Calculated properties

When tetragonal WP (I4_1md) (spin-orbit: if heavy) is calculated with Ziman's formula (on r2SCAN's electron-phonon coupling, with PBEsol's spin-orbit correction), the d ln ρe-ph/dT at T = 300 K (r2SCAN, SOC-corrected where applicable) is 0.381 % per K.

We ran r²SCAN on orthorhombic Ti2Zn3Al3 (Pmmm) and found that its mean atomic volume is 14.9 Å3/atom.

We ran r2SCAN+rVV10 on tetragonal AgCuMgGeTe4 (I-4) and found that its mean atomic volume is 29.6 Å3/atom.

When tetragonal Ti4Nb3Ni (P4/mmm) is calculated with r²SCAN, the density ρ is 6.71 g/cm³, the formation energy with respect to competing phases is 74 meV atom⁻¹ and the total density of states (TDOS) at EF is 1.24 per eV per atom.

When Ba3CaTe2S3 (P63/m) (temperature: 600, bands: hse06, carriers: electrons, doping: 19) is calculated with strained cells' stresses (r2SCAN+rVV10), the input longitudinal modulus for the AMSET calculation is 50 GPa.

When orthorhombic MoO2Cl2 (Fmm2) is calculated with r2SCAN+rVV10, the mean atomic volume is 20.9 Å3/atom.

When rock-salt LaTe (Fm-3m) is calculated with r2SCAN+rVV10, from the optical spectrum, the free-carrier plasma energy is 5.04 eV.

When orthorhombic PtInTe (Pbca) is calculated with r2SCAN+rVV10, the density ρ is 10.64 g/cm³, the formation energy with respect to competing phases is -23 meV atom⁻¹, the cohesive energy is 4.30 eV atom⁻¹ and the total density of states (TDOS) at EF is 0.04 per eV per atom.

When hexagonal CaGaC3 (P6/mmm) is calculated with GGA-PBEsol, the phonon-limited resistivity along the most conductive direction at 300 K is 11.28 uOhm cm, the ratio of the largest to the smallest principal resistivity is 8.15, the phonon contribution to the electrical resistivity at 77 K (Ziman formula) is 2.33 uOhm cm, the phonon-limited temperature coefficient of resistivity α (300 K) is 0.418 % per K, the Drude scattering time τ at 300 K is 21.2 fs and the ħω_p (PBEsol) is 3.80 eV.

We ran r²SCAN on rhombohedral MgTiF6 (R-3) and found that its incompressibility is 17 GPa.

When cubic MgAl2 (Fd-3m) is calculated with linear response in r2SCAN, the electron-phonon coupling strength is 0.42.

We ran r2SCAN+rVV10 on monoclinic PdSiS3 (C2/m) and found that its net magnetic moment μ is 0.00 μB/atom.

We ran HSE on monoclinic BiTaO4 (C2/c) and found that its high-frequency dielectric constant is 5.07, its lowest zone-centre optical mode frequency is 40 1/cm and its max. Gamma-point phonon frequency (incl. LO/TO splitting) is 915 1/cm.

When hexagonal NaF (P6_3/mmc) is calculated with r2SCANh, the net magnetic moment μ is 0.00 μB/atom.

When orthorhombic Ca2PtO4 (Pbca) is calculated with HSE, the HSE06 lattice thermal conductivity in the a direction at 300 K from the phonon BTE is 4.38 W m-1 K-1, the HSE06 phonon thermal conductivity in the b direction at 300 K from Boltzmann transport theory is 5.06 W m-1 K-1, the lattice thermal conductivity along the c axis at 300 K (BTE, HSE06) is 3.54 W m-1 K-1, the phonon MFP at 50% of cumulative κL at 300 K from the HSE06 Boltzmann transport equation is 18.4 nm, the average lattice thermal conductivity without isotope scattering at 300 K from the Boltzmann transport equation using HSE06 is 4.35 W m-1 K-1 and the four-phonon scattering fraction for heat-carrying phonons at 300 K (BTE, HSE06) is 13.2 %.

We ran Boltzmann equation in PET-MAD, on a structure that the potential relaxed and DFT didn't on monoclinic Be4S5 (C2/c) (temperature: 300) and found that its κC/(κP + κC) at 300 K (phonon BTE, ML potential) is 0.66 %, its 4-phonon scattering normalised by total scattering for heat-transporting modes at 300 K (phonon Boltzmann equation, MLFF) is 5.1 %, its mean free path above which phonons carry half of the heat at 300 K (Boltzmann transport, machine-learned potential) is 84.2 nm, its a-axis lattice thermal conductivity at 300 K (BTE, machine-learned potential) is 56.39 W m-1 K-1, its phononic thermal conductivity κph parallel to the crystallographic b axis at 300 K from the BTE with a machine learning potential (MLP) is 54.30 W m-1 K-1 and its lattice thermal conductivity κL in the c direction at 300 K from the phonon BTE with a machine learning interatomic potential is 35.54 W m-1 K-1.

We ran r²SCAN on Cu3ZnS3Cl (R3m) and found that its spectral width of the transparent region above the lowest plasmon frequency is 1.21 eV, its spectral width of the hyperbolic region is 0.00 eV, its chroma in the L*a*b* color space is 10, its L* colour parameter is 46, its a* is -8 and its b* value is 7.

When monoclinic Ag2Te17 (C2) is calculated with r2SCAN+rVV10, the theoretical bandgap is 0.45 eV.

We ran r2SCAN+D4 on La2Sc2TeSe5 (Amm2) (remark: without LO-TO splitting) and found that its highest phonon wavenumber at q = 0 (without LO–TO splitting) is 273 1/cm.

We ran r²SCAN on Ba16Ga8TaNb7O48 (I4mm) and found that its formation energy from the elements is -2.94 eV atom⁻¹.

We ran r²SCAN on cubic LiSc2Cu (F-43m) and found that its spectral width of the hyperbolic region is 0.00 eV, its chroma in the L*a*b* color space is 8, its L* colour parameter is 83, its a* is 6, its b* value is 5 and its lowest principal plasma energy is 1.71 eV.

When trigonal HgSe4 (P3_121) is calculated with r2SCAN+rVV10, the shear modulus of elasticity is 13 GPa and the E-modulus is 33 GPa.

When a (310)-oriented surface of stishovite (SiO2) (P4_2/mnm) is calculated with r²SCAN, the γ_surf is 1.66 J m-2. In the lab, SiO2 (phase not stated) shows a mean surface energy of 0.307 J/m² (silica).

When MnGe3O8 (Cmmm) (temperature: 300) is calculated with r²SCAN (remark: without scattering by spins), the LTC in the direction of easiest heat flow at 300 K from the phonon Boltzmann equation at the r2SCAN level is 51.88 W m-1 K-1, the average lattice thermal conductivity κL at 300 K without isotope scattering (Boltzmann transport equation, r2SCAN) is 41.87 W m-1 K-1, the lattice thermal conductivity along the a axis at 300 K from the Boltzmann transport equation with r2SCAN is 36.18 W m-1 K-1, the κL along b at 300 K (r2SCAN, phonon BTE) is 32.31 W m-1 K-1 and the κL along c at 300 K (r2SCAN-BTE) is 51.88 W m-1 K-1.